{"compound": "5-layer stack of H-MoTe2 in AbA CaC BcB CaC AbA stacking", "system": "stacking listed bottom to top, anions in uppercase", "method": "r2SCAN+rVV10", "remark": "not checked against measurements", "conduction band edge Ec at 0.60 of the Γ–K distance from the zone center, relative to the vacuum level on the upper side [eV]": -4.051, "fraction of the CBM state localized on layer 1 from the bottom [%]": 5, "fraction of the CBM state localized on layer 2 from the bottom [%]": 23, "fraction of the CBM state localized on layer 3 from the bottom [%]": 44, "fraction of the CBM state localized on layer 4 from the bottom [%]": 23, "fraction of the CBM state localized on layer 5 from the bottom [%]": 5}